formula  space group  method  remark  energy of mixing from In2STe2 and In2SSe2 in the Imm2 structure [meV/atom]
In2 S1 Se1 Te1  Cc  r2SCANh  doubtful: it includes the strain energy of another functional's geometry  3.803
ordered In<sub>2</sub>STe<sub>0.5</sub>Se<sub>1.5</sub>  P1, no. 1  r2SCANh  doubtful: it includes the strain energy of another functional's geometry  5.528
ordered In<sub>2</sub>STe<sub>1.5</sub>Se<sub>0.5</sub>  P1, no. 1  r2SCANh  doubtful: it includes the strain energy of another functional's geometry  5.121